DFT results

DFT (LDA) gives Cd3ZnMgTe5 in #1 (remark: doubtful: it includes the strain energy of another functional's geometry) an energy of mixing from MgZn4Te5 and MgCd4Te5 in the I-4 structure of 0.911 meV/atom.